gold (Au) in Fm-3m, free-standing (111) slab, 1.43 nm thick,, d = 6 ML, current parallel to [1-21], T = 300 K
functional: RPBE on rescaled r²SCAN geometries
remark: not checked against measurements
ballistic conductance per unit width G/W: 15.4 G₀/nm
Sharvin conductance per unit area: 0.821 ×10¹⁵ S/m²
bulk-normalized ballistic conductance per area: 0.982
electrical conductivity normalized to the bulk value for the same constant relaxation time: 0.987

elementary step MoF5* + SiH3* → MoF4* + SiH3F* on Si-terminated Mo3Si(110)
functional: harmonic transition-state theory on RPBE//rev-vdW-DF2
log₁₀(k1/s⁻¹), forward step, per site with θ = 1 for each adsorbed reactant, T = 200 °C: 6.9
log₁₀(k1/s⁻¹), forward step, per site with θ = 1 for each adsorbed reactant, T = 300 °C: 7.9
log₁₀(k1/s⁻¹), forward step, per site with θ = 1 for each adsorbed reactant, T = 400 °C: 8.6

Al(hfac)(CH3)2 adsorbed on Rh(111), hfac: hexafluoroacetylacetonate
functional: rev-vdW-DF2
remark: a bond is so stretched that an adsorbate may be little more than its pieces; some starts fell apart, so it may be short-lived
longest aluminum-oxygen bond length in the adsorbate: 1.87 angstrom
longest oxygen-carbon bond length in the adsorbate: 1.40 angstrom
longest carbon-carbon bond length in the adsorbate: 1.53 angstrom
longest carbon-fluorine bond length in the adsorbate: 1.36 angstrom

GeH(GeH3)(SiH3)-SiH3 + CH3C(O)OOH reaction in water (Ge-Si bond oxidation, cluster model of SiGe), etchant conc. 1 M, single-step oxidation, 3 added explicit H₂O
functional: ωB97M-V/SMD//B3LYP-D4
remark: this method missed its lab check; the change with temperature is unreliable; ωB97M-V's barriers for Ge and SiGe are far above those from measured etch rates
overall free-energy barrier ΔG‡ (80 °C, largest climb from the reactants or any earlier minimum): 120.7 kJ mol⁻¹
log10 k (Eyring, per bond, k in s⁻¹, 80 °C, 1 M etchant): -5.0

amorphous InGaZnO4 of low density (5.24 g/cm³), Zn atom (bonded to 4 O at 1.93 to 1.98 Å), defect-free, quenched sample 8
functional: r²SCAN
remark: such values missed their lab check; a learned potential made the glass
nuclear quadrupole coupling constant C_Q of ⁶⁷Zn: 22.2 MHz
EFG tensor asymmetry: 0.34

two-atom system of uncharged Na and La in free space, lowest-energy electronic solution found, vs. two non-interacting atoms
functional: scalar-relativistic ωB97M-V
remark: not checked against measurements
energy relative to the separated atoms at R = 0.5 Å: 1143.9 eV
energy relative to the separated atoms at R = 0.6 Å: 673.6 eV
energy relative to the separated atoms at R = 0.7 Å: 408.9 eV
energy relative to the separated atoms at R = 0.8 Å: 249.8 eV
energy relative to the separated atoms at R = 0.9 Å: 157.7 eV
energy relative to the separated atoms at R = 1 Å: 104.3 eV

thermal ALD of Mo on Mo(110) from MoI4, then AlH3(N(CH3)3), doses: 10 Pa for 2 s then 100 Pa for 10 s, with 5 s purges
functional: a mean-field microkinetic model on RPBE//rev-vdW-DF2 (worse than guessing on published processes)
remark: this model missed its lab check; some by-products' volatility is assumed; saturation is unsure, as dense layers rebuild the surface; the cycles deposit an excess of the co-reactant's metal, off the film's composition; the co-reactant alone keeps depositing its own metal
net Mo deposition per ALD cycle at 200 °C: 26 atoms/nm²

Σ83 [11-2]/(735) STGB of an fcc copper bicrystal
functional: RPBE
remark: not checked against measurements
work of separation into two free surfaces: 1.85 J m⁻²